First-principles data

We ran r2SCAN on tetragonal Al2 Ba1 Te4 (space group I422) and found that its density is 4.615 g/cm^3, its mean NN distance is 2.779 Å, its a-axis length is 8.665 Å, its unit cell dimension c is 6.726 Å and its average Ba-site bond length (8 nearest neighbors) is 3.644 Å. When rhombohedral Al1 Ga1 S1 Se2 (space group R3m) is calculated with HSE06+D3, the density is 4.324 g/cm^3, the mean NN distance is 2.359 Å, the a-axis length is 3.696 Å, the unit cell dimension c is 27.92 Å and the average Al-site bond length (6 nearest neighbors) is 2.513 Å. We ran PBEsol on trigonal magnesium telluride (space group P3m1) and found that its density is 3.779 g/cm^3, its mean NN distance is 2.788 Å, its a-axis length is 4.555 Å, its unit cell dimension c is 37.14 Å and its average Mg-site bond length (4 nearest neighbors) is 2.788 Å. Measurements on MgTe (β, wurtzite, P63mc) find a density of 3.81 g/cm³. When orthorhombic Ag1 Au1 Ca2 Co2 Ge4 (space group C222) is calculated with PBEsol (remark: not the ground state), the density is 7.387 g/cm^3, the mean NN distance is 2.610 Å, the a-axis length is 5.850 Å, the lattice constant b is 10.40 Å, the unit cell dimension c is 5.865 Å and the avg. distance from Au to its 4 NNs is 2.477 Å. We ran r2SCAN on hexagonal Si3 Zn1 (space group P-6m2) and found that its density is 4.325 g/cm^3, its mean NN distance is 2.608 Å, its a-axis length is 2.608 Å, its unit cell dimension c is 9.751 Å and its average Si-site bond length (12 nearest neighbors) is 2.719 Å. When tetragonal La1 Os1 Sc1 (space group P4/nmm) is calculated with r2SCAN, the density is 8.857 g/cm^3, the a-axis length is 4.586 Å and the average Os-site bond length (5 nearest neighbors) is 2.729 Å. We ran r2SCAN on tetragonal As4 Be1 Ge2 Mg1 (space group I-4) and found that its density is 4.475 g/cm^3, its mean NN distance is 2.368 Å, its a-axis length is 5.635 Å, its unit cell dimension c is 11.18 Å and its average As-site bond length (4 nearest neighbors) is 2.437 Å. We ran r2SCAN on orthorhombic germanium (space group Cmcm) and found that its density is 4.897 g/cm^3, its mean NN distance is 2.442 Å, its a-axis length is 4.008 Å, its lattice constant b is 11.17 Å, its unit cell dimension c is 13.21 Å and its average Ge-site bond length (4 nearest neighbors) is 2.462 Å. Measurements on Ge (diamond, Fd-3m) find a density of 5.32 g/cm³ (298 K). When Ca4BiS2I (space group I4/mmm) is calculated with r2SCAN, the density is 4.034 g/cm^3, the mean NN distance is 3.031 Å, the a-axis length is 6.113 Å, the unit cell dimension c is 12.34 Å and the average S-site bond length (6 nearest neighbors) is 3.067 Å. When Zr2TiCu (space group P4/mmm) is calculated with r2SCAN, the density is 6.508 g/cm^3, the mean NN distance is 2.894 Å, the a-axis length is 3.099 Å, the unit cell dimension c is 7.808 Å and the average Cu-site bond length (8 nearest neighbors) is 2.853 Å. We ran r2SCAN on Ti2Ga (space group P63/mmc) and found that its density is 5.731 g/cm^3, its mean NN distance is 2.643 Å, its a-axis length is 4.504 Å, its unit cell dimension c is 5.458 Å and its average Ga-site bond length (11 nearest neighbors) is 2.807 Å. Measurements on it find a = 4.51, c = 5.5 Å (Ni2In type, approximate composition, X-ray diffraction). We ran r2SCAN on tetragonal Al2 Mn3 Zr1 (space group P4/mmm) and found that its density is 5.458 g/cm^3, its mean NN distance is 2.689 Å, its a-axis length is 3.122 Å, its unit cell dimension c is 9.678 Å and its average Zr-site bond length (14 nearest neighbors) is 3.040 Å.